Simulation summary

crystal & space group & system & theory & remark & result \\
\hline
Al(CH2CHCH2) adspecies on the Al termination of NiAl(100) & - & - & r²SCAN+rVV10//rev-vdW-DF2 & the same calculation in rev-vdW-DF2 missed its lab check; some starts fell apart, so it may be short-lived & formation energy, ΔE_form, using solid Al, CH4 gas and H2 gas as references 1.93 eV \\
amorphous indium gallium zinc oxide with an atomic ratio of In:Ga:Zn = 1:2:1 & - & In atom (with a share of the trapped electrons; neighbours O at 2.04, 2.17 and 2.20 Å; nearest metal Ga at 2.85 Å; 1.79 Å from the defect) at an O vacancy (charge 0; the missing O was bonded to 1 In, 1 Ga and 1 Zn; nearest metals Ga at 1.7 Å, In at 1.8 Å, Zn at 1.9 Å, Ga at 3.7 Å and In at 4.0 Å) & HSE06 ΔSCF on r²SCAN geometries & not checked against measurements; a learned potential made the glass & In 3d core-level shift (CLS) from the mean In binding energy in the pristine film -0.16 eV \\
amorphous indium gallium zinc oxide with an atomic ratio of In:Ga:Zn = 3:1:1 & - & In atom (with a share of the trapped electrons; neighbours O at 2.09, 2.12 and 2.22 Å; nearest metal Ga at 2.74 Å; 1.74 Å from the defect) at an O vacancy with one H 3.6 Å away (charge -1; as H on metal; the missing O was bonded to 3 In; the metals nearest to the vacant site are Ga at 1.7 Å, In at 1.7 Å, In at 2.3 Å, In at 3.1 Å and In at 3.1 Å) & LAK on r²SCAN geometries & such values missed their lab check, which had only other elements; a learned potential made the glass; it may ionize in a larger cell; metals trap two of the electrons, and in HSE06 such forms are almost never as stable as charge +1; the sign means little, as η is near 1 & ¹¹⁵In NMR quadrupolar coupling parameter C_Q 299 MHz; EFG tensor asymmetry 1 \\
wurtzite GaN & P63mc & zinc substitutional on gallium neighboring a zinc substitutional on gallium, ground-state configuration in each charge state & DD-r²SCAN & not checked against measurements & relaxation volume of the defect with charge 0 3.2 Å³; rate of change of formation energy with (001) in-plane biaxial tensile strain at charge 0 6 meV/%; rate of change of the formation energy with uniaxial-stress tensile strain along [100], q = 0, lowest value over orientations 0 meV/%; strain sensitivity of the defect formation energy under [100] uniaxial tensile stress, signed maximum over orientations (q = 0) 6 meV/% \\
gaseous TiF4(PH3) & - & name: tetrafluoro(phosphine)titanium & CCSD(T)//ωB97X-D3(BJ) & not checked against measurements & VIE 11.43 eV; adiabatic ionisation energy (cation relaxes to weakly associated fragments) 9.69 eV; EA_v 0.51 eV; adiabatic electron affinity for forming the anion as weakly bound fragments 1.59 eV \\
H loss from Ta(CH3)3Cl2* to give Ta(CH2)(CH3)2Cl2* and H* on the Al-terminated (110) facet of Al3Ta already carrying 17.9 Ta adatoms per nm² & - & in-plane cell area 1.4 nm² & optB88-vdW//rev-vdW-DF2 & the same calculation in rev-vdW-DF2 missed its lab check on clean surfaces' barriers & TS energy vs. gas-phase reactant -5.07 eV \\
amorphous In-Zn oxide (In:Zn = 5:1) & - & O atom (bonded to 4 In at 2.07 to 2.37 Å), defect-free, quenched sample 4 & r²SCAN with semicore states & such values missed their lab check; a learned potential made the glass & ¹⁷O quadrupolar coupling constant C_Q 2.18 MHz \\
hydroxylated β-Ga2O3(010) bearing 5.8 terminal and 5.8 bridging OH groups per nm² & - & reaction O-H* + SiH3(NiPr2) → O-SiH3* + HNiPr2 (first ligand exchange), in-plane supercell area of 1.37 nm² & r²SCAN+rVV10 & - & energy of the slab's highest occupied state with respect to vacuum prior to reaction -6.92 eV; vacuum-aligned lowest empty level of the slab before the surface reaction -3.52 eV \\
NbN & P-6m2 & bismuth diffusion by exchange with a vacancy, occupying the N lattice site, associated with a missing N atom & optB86b-vdW on r²SCAN geometries & not checked against measurements & binding energy of the solute–vacancy pair (positive values mean binding) 0.53 eV \\
Si & Fd-3m & Bi on Si's site at the perfect screw dislocation, Burgers vector 1/2⟨110⟩, line along ⟨110⟩, core structure: glide set, reconstructed with a double period, one defect per 15.4 Å of line & r²SCAN & - & nearest-neighbor distance of Bi in bulk, q = +1 2.62 Å; net charge on the bismuth atom from Löwdin population analysis, for the bulk defect with total charge +1 0.31 e \\
zinc-blende AlP & F-43m & antimony substitutional on aluminum, charge-neutral & r²SCAN + T-matrix & not checked against measurements & f_res,min from the phonon scattering phase shifts, sharp or broad resonance 1.5 THz \\
amorphous indium gallium zinc oxide with an atomic ratio of In:Ga:Zn = 1:4:1 & - & O atom (neighbours Ga at 1.83 Å (which has 4 O), Ga at 1.85 Å (4 O), In at 2.24 Å (5 O); 2.34 Å from the defect) at an O vacancy (charge +2; the missing O was bonded to 2 Ga and 1 Zn; nearest metals Ga at 2.1 Å, Ga at 2.4 Å, Ga at 2.8 Å, Ga at 3.0 Å and Zn at 3.2 Å) & r²SCAN ΔSCF & not checked against measurements; a learned potential made the glass; without the cell's charged background, about 0.2 eV higher per unit of positive charge & O 1s core-level shift (CLS) from the mean O binding energy in the pristine film 0.55 eV \\
gaseous Sn(NHMe)(NEtMe) & - & name: (ethylmethylamido)(methylamido)tin & G0W0@ωB97X-D3(BJ)//ωB97X-D3(BJ) & - & binding energy of the occupied level numbered 1 from the HOMO, degenerate sets counted once 7.9 eV \\
amorphous oxide of Ga and Zn in the atomic ratio 1:1 & - & Ga atom (bonded to 4 O; 3.36 Å from the defect) at interstitial H (charge -1; as a hydroxyl; nearest metals Ga at 2.5 Å, Zn at 2.6 Å, Zn at 2.8 Å, Zn at 2.8 Å and Ga at 3.1 Å) & LAK on r²SCAN geometries & such values missed their lab check; a learned potential made the glass; metals trap two of the electrons; includes a lasting rearrangement of the glass & ⁷¹Ga C_Q -12.3 MHz \\
Si dangling bond back-bonded to three Si atoms near the SiO2/Si(001) interface (model 3) & - & 0.8 Å into the Si from interface 2, total charge 0, reaction: Si• + NH3 → Si-NH2 + H & RPBE & one path at one site in one model; the bonds that change differ from those named; the released atom ends up bonded, not free; the products have a lower arrangement; not checked against measurements & FS energy referenced to the separated reactants, neutral dangling bond and gas-phase NH3 1.21 eV \\
Q³ α-cristobalite SiO2(101) surface (4.9 SiOH nm⁻²) & - & band of the O-H stretch of weakly hydrogen-bonded OH bonded to Si (the lower in wavenumber of 2 such; one mode per cell) at the reacting site after the step O-Ru(C5H5)* + HCOOH → O-Ru(O2CH)* + CpH (earlier: RuCp2 binds at O-H and loses Cp as CpH), in-plane cell area of 1.6 nm² & r²SCAN+rVV10 & such values missed their lab check in r2SCAN+rVV10; the product may have lower forms & harm. freq. 3695 cm⁻¹; harmonic vibrational frequency upon H-to-D isotopic substitution 2692 cm⁻¹ \\
amorphous HfO2 surface carrying 6.7 × 10¹⁴ OH/cm² & - & band of the bend of OH bonded to two Hf (mixed with the Hf-O stretch of OH bonded to two Hf; the 4th highest in wavenumber of 4 such; one mode per cell) at the reacting site after the step O-H* + HfCl4 → O-HfCl3* + HCl, in-plane cell area of 1.2 nm² & PBEsol & such values missed their lab check in r2SCAN+rVV10; one small patch, and a learned potential made the glass; the product may have lower forms & harm. freq. 481 cm⁻¹ \\
surface reaction SiH3Cl* → SiH2Cl* + H* over CoSi(100) (Co/Si termination) at an iPr-dad coverage of 0.6 per nm² & - & 1.56 nm² cell, iPr-dad: 1,4-diisopropyl-1,4-diazabutadiene & harmonic transition-state theory on rev-vdW-DF2 & this method missed its lab check on clean surfaces' barriers; it may split as it lands & log10 k_fwd (s⁻¹) at 200 °C 10.4; log10 k_fwd (s⁻¹) at 300 °C 10.9; log10 k_fwd (s⁻¹) at 400 °C 11.3 \\
Si-precovered Rh(211) slab (4.5 Si atoms/nm²) with adsorbed Rh(acac)3 & - & 1.78 nm² cell, acac: acetylacetonate & optB88-vdW//rev-vdW-DF2 & the same calculation in rev-vdW-DF2 missed its lab check on clean surfaces & adsorption energy E_ads (negative = bound) -2.85 eV; E_ads − E_ads(clean surface), positive if weaker 0.13 eV \\
Zn at the Σ7 (0001) twist grain boundary in hcp Ru & - & one solute atom per 1.33 nm² & r²SCAN & not checked against measurements & surface binding energy of the solute relative to a substitutional site in bulk Ru, negative for binding, at the most stable site on either fracture surface -1.35 eV \\
gaseous ScPhCl2 & - & name: dichloro(phenyl)scandium & ωB97M-V//ωB97X-D3(BJ) & not checked against measurements & VIE 9.56 eV; adiabatic IE with rearrangement upon ionization 8.07 eV; EA_v 0.97 eV; EA (adiabatic, to the rearranged anion) 1.55 eV; anion VDE (rearranged anion structure) 1.81 eV \\
gas-phase oxidative addition Rh(C2H4)2(acac) + N2H4 → Rh(C2H4)2(acac)(NH2)2 & - & acac: acetylacetonate & ωB97M-V//ωB97X-D3(BJ) & this method missed its lab check on activation energies; spin-contaminated & enthalpy of activation at 298 K (singlet pathway, from separated reactants) 208.5 kJ/mol \\
Cu & Fm-3m & cleavage along a (100) plane doped with Te at Cu sites, Te at the cleaved surface after relaxation, Te areal density 3.92 nm⁻², i.e. 1 per 4 in-plane primitive cells, uncharged cell, interlayer spacing 1.79 Å at the cut & r²SCAN & - & electron work function (of the face with Te) 4.51 eV \\
N-on-O substitutional defect near the amorphous SiO2/amorphous InGaZnO4 heterointerface & - & 1.3 Å from interface 1 in a-InGaZnO4, coordinated by 1 Ga and 2 In & TASK & one site in one model; a metastable level in HSE06; the glass itself may hold the carrier; includes a wider rearrangement of the stack; a lower state of another sort isn't counted; not converged with the cell's size; an unsure charge correction; the same calculation in HSE06 missed its lab check & defect level (+5/+4) above EV of a-InGaZnO4 0.84 eV \\